Computed values

compound & space group & case & theory & remark & result \\
\hline
the gas-phase dissociation SeHMe⁻ (in loosely held pieces) → SeMe⁻ + H & - & - & ωB97M-V//ωB97X-D3(BJ) & not checked against measurements; the ion is at best metastable & reaction energy for dissociation at 0 K 0.98 eV \\
gas-phase electron-impact dissociative ionization e + CoClBr$_{2}$ → CoClBr⁺ + Br + 2e & - & - & PBE0-D3(BJ)//ωB97X-D3(BJ) & not checked against measurements & 0 K thermochemical threshold energy 11.62 eV \\
oxygen vacancy in amorphous indium–gallium–zinc oxide (In:Ga:Zn atomic ratio 3:2:1) & - & mean over sites, Fermi level at the conduction band minimum, against ½O2 & HSE06 & a learned potential made the glass; not checked against measurements & defect formation energy E^f[X^q] for q = +2 3.01 eV \\
a free-standing (011) film of 8 cation layers cut from polar orthorhombic (Pca21) HfO2 & - & polar axis c, at +3% biaxial strain, bare, faces named by its polarization as cut & r²SCAN+rVV10 & not checked against measurements; the film left that phase as it relaxed, and what it became depends on the search & average metal–oxygen bond distance for O bonded to 3 cations at the negatively poled surface 2.17 Å; mean QTAIM charge of O coordinated by 3 cations at the negative-polarization surface -1.32 e \\
Mo (molybdenum) & Im$\bar{3}$m & substrate-free layer, 0.73 nm thick, parallel to the (111) plane, 8 atomic layers, with 5.8 Cl atoms/nm² adsorbed in an ordered layer on the top face, 300 K, current along [10-1] & PBEsol on rescaled r²SCAN geometries & not checked against measurements & ballistic conductance per unit width at E − E$_{F}$ = -0.2 eV 5.82 G₀/nm; ballistic conductance per unit width at E − E$_{F}$ = -0.1 eV 6.08 G₀/nm; ballistic conductance per unit width at E − E$_{F}$ = +0.1 eV 4.94 G₀/nm; ballistic conductance per unit width at E − E$_{F}$ = +0.2 eV 3.26 G₀/nm \\
Ni_6 cluster on the clean MgO(100) surface & - & unreacted with the surface & PBEsol & the same calculation in r2SCAN+rVV10 missed its lab check; the flat form isn't level & energy of the heaped or upright form less the flat-lying form -1.76 eV \\
layered hexagonal Al$_{0.67}$Sc$_{0.33}$N (layers constrained to be planar) co-doped with 4.17% Ti on the cation sublattice and 4.17% C on the anion sublattice & - & stress-free, one quasi-random Al30Sc16Ti2C2N46 cell & r²SCAN+rVV10 & - & mean atomic charge of Al from Bader analysis 2.51 e; mean atomic charge of Sc from Bader analysis 1.87 e; mean atomic charge of Ti from Bader analysis 1.96 e; mean atomic charge of N from Bader analysis -2.27 e; mean atomic charge of C from Bader analysis -2.34 e \\
180° domain wall on (100) in polar orthorhombic (Pca21) Zr$_{0.75}$Hf$_{0.25}$O$_{2}$ & - & with the tetragonal pattern kept and the polar layers in register, cations ordered with one Hf in each 12-atom cell & r²SCAN+rVV10 & - & l$_{av}$(Hf), domain interior 2.144 Å; l$_{av}$(Zr), domain interior 2.160 Å; mean bond distance around Hf atoms at the domain wall 2.139 Å; mean bond distance around Zr atoms at the domain wall 2.156 Å; mean bond length l$_{av}$ of Zr at the top of the barrier to domain-wall motion 2.155 Å; mean bond length l$_{av}$ of Hf at the top of the barrier to domain-wall motion 2.205 Å \\
dimerized Si(100) (2×1) fully covered by OH/H pairs, one per dimer, with the OH groups in line along one side of the row & - & surface Si atom (bonded to 4 Si; 2.8 Å below the surface's top heavy atom; one of 8 alike) & r²SCAN ΔSCF on r²SCAN+rVV10 geometries & - & Si 2p3/2 core ionization energy (vacuum-level reference, calibrated using one measured peak) 103.48 eV; Si 2p3/2 BE shift from the substrate signal -0.09 eV; Si 2p3/2 CLS in the initial-state approximation, relative to the substrate peak -0.17 eV; final-state (screening) contribution to the Si 2p3/2 binding energy shift from the substrate line 0.08 eV \\
Er-doped wurtzite AlN with Er on 4.17% of cation sites & - & stress-free, one quasi-random Al46Er2N48 cell & HSE06 & not checked against measurements & a 3.133 Å; cell length c 4.997 Å \\
wurtzite GaN with Ca on 16.7% of the cation sites and Ta on 8.33% of the cation sites & - & stress-free, one quasi-random Ga36Ca8Ta4N48 cell, lowest unconstrained path found for polarization reversal in 48 formula units & HSE06 on r²SCAN+rVV10 geometries & - & calculated electronic band gap (at the transition state) 2.45 eV \\
Al3 cluster on Pt(111) & - & lowest flat-lying form & r²SCAN+rVV10 & the program warned about an electronic state & shortest Al-Al internuclear distance in the cluster 2.84 Å; shortest distance to a surface Pt atom 2.40 Å; sum of the Bader charges of the cluster atoms 4.37 e; Hirshfeld-partitioned net spin moment on the supported cluster 0.0 Bohr magnetons; E$_{adh}$, frozen free-cluster reference (positive = bound) 11.74 eV \\
Ru(OH) adsorbed on the Al-terminated RuAl(100) surface & - & - & rev-vdW-DF2 & this method missed its lab check & formation energy relative to Ru(s), H$_{2}$O(g) and H$_{2}$(g) 0.63 eV \\
amorphous Si$_{3}$N$_{4}$ with 4.3 NH$_{2}$ and 4.3 NH per 100 Å² of surface & - & methoxo(methyl)bis(methylcyclopentadienyl)hafnium adsorbed on a full inhibitor layer of butanal (bound by butanal → C4H8O*; 0.9 per nm²), 1.16 nm² cell, gas at 10 Pa & transition-state theory on r²SCAN+rVV10 & not checked against measurements; one patch of a glass that a learned potential made; the slab has a lower form; with estimated vibrations & log10 θ$_{eq}$ of the intact molecule at 250 °C, neglecting reactions -5.4 \\
Y/Ta co-doped tetragonal Hf$_{0.5}$Zr$_{0.5}$O$_{2}$ (P42/nmc) with 6.25% Y and 6.25% Ta on the cation sites & - & stress-free, one quasi-random Hf14Zr14Y2Ta2O64 cell & r²SCAN+rVV10 & not checked against measurements & calculated electronic band gap (counting any defect levels) 4.37 eV \\
fifth transition state in the aqueous cleavage of the Ge-O bond of GeF3-OGe(OH)3 (a cluster model of GeO2) by H2O2 (keeping its O-O bond) & - & 3 further explicit waters, etchant at 1 mol/L, associative path; at this point: H transfer & ωB97M-V/SMD//B3LYP-D4 & - & Wiberg bond index (WBI) for the Ge-O bond to the departing group 0.40; net atomic charge of the germanium centre from intrinsic atomic orbitals 1.81 e; IAO charge q(O) of the leaving atom -0.78 e \\
a vacancy of N at the 180° domain wall on (10-10) in wurtzite GaN & - & the zigzag inversion boundary IDB*, charge +3, one defect per 99 Å² of wall, wall moving held flat & r²SCAN on r²SCAN+rVV10 geometries & not checked against measurements; uncorrected for its images' field, which can attract the wall & barrier to the wall stepping through the defect in the more favorable direction 2.318 eV; E$_{a}$ for the wall step through the defect, harder direction 3.080 eV; overall activation energy for the domain wall to cross the defect, easier direction 3.892 eV; E$_{a}$ for domain-wall motion past the defect (overall, hard direction) 3.911 eV \\
H-covered Si0.75Ge0.25(001)-2×1, strained to the lattice of Si (−1.0%) & - & reaction SiH2(g) + H* → SiH3* (insertion in a surface bond) at a surface Si atom, 2.36 nm² cell & r²SCAN+rVV10 & a structure isn't fully relaxed; one random arrangement of the alloy & change in the product's energy relative to the separated reactants on including ZPE 0.15 eV \\
gaseous CF3CH2CF3 & - & name: 1,1,1,3,3,3-hexafluoropropane & ωB97M-V//ωB97X-D3(BJ) & the ion is at best metastable & C 2p character of the excess-electron orbital in the rearranged anion 60 %; F 2p character of the excess-electron orbital in the rearranged anion 18 %; C 2s character of the excess-electron orbital in the rearranged anion 11 %; H 1s character of the excess-electron orbital in the rearranged anion 6 %; excess-electron orbital RMS radius, rearranged anion 1.6 Å \\
CH$_{3}$CH on N/Ti-terminated TiN(100) & - & - & optB88-vdW//rev-vdW-DF2 & the same calculation in rev-vdW-DF2 missed its lab check & energy of formation from CH$_{4}$(g) and H$_{2}$(g) 2.38 eV \\
the reaction Al(CH3CH(CH2)CH3)3* + TiCl4* → Al(CH3CH(CH2)CH3)3Cl* + TiCl3* on Al-terminated Al3Ti(110) & - & - & harmonic transition-state theory on r²SCAN+rVV10//rev-vdW-DF2 & the same calculation in rev-vdW-DF2 missed its lab check on barriers; may include the slab's own magnetism; the saddle is only one stage's, and another may be higher; DFT didn't follow the whole path & common logarithm of the rate constant of the forward reaction in s⁻¹ per site, at 200 °C and unit coverages -0.9; common logarithm of the rate constant of the forward reaction in s⁻¹ per site, at 300 °C and unit coverages 1.7; common logarithm of the rate constant of the forward reaction in s⁻¹ per site, at 400 °C and unit coverages 3.5; log10 of the reverse rate constant in s⁻¹ at 300 °C, per site at unit coverages 2.5 \\
gas-phase ion-pair dissociation e⁻ + MoOClI → MoOCl⁺ + I⁻ + e⁻ & - & - & PBE0-D3(BJ)//ωB97X-D3(BJ) & not checked against measurements & 0 K thermochemical threshold energy 8.46 eV \\
gaseous bis(cyclopentadienyl)dimethylzirconium (ZrCp2Me2) & - & C atom (bonded to 3 H and Zr; one of 2 alike), isolated molecule & HSE06 ΔSCF on r²SCAN+rVV10 geometries & its lab check passed, but lacked some of these elements & C 1s core ionization energy (vacuum-level reference, calibrated using one measured peak) 288.39 eV; C 1s core-level shift with respect to C bound to 4 H atoms in gaseous CH$_{4}$ -2.45 eV \\
the gas-phase dissociative electron attachment e⁻ + SbOCl → SbCl + O⁻ & - & - & CCSD(T)//ωB97X-D3(BJ) & not checked against measurements & 0 K thermochemical threshold energy 3.15 eV \\